formula  system  functional  remark  distance from C to the nearest host atom [Å]  coordination number of C
added carbon atom in amorphous W₆₄B₂₀N₁₆  averaged over amorphous models, bottleneck saddle of the minimum-barrier percolation path  r2SCAN meta-GGA  a learned potential made the glass  1.73  4.7